DFT results

Nd₂CrN₃S (P4/nmm, No. 129) by r²SCAN → cell volume per atom 14.7 Å³/atom
CoMnF₄ (I4₁md, No. 109) by r2SCAN+U → cell volume per atom 12.4 Å³/atom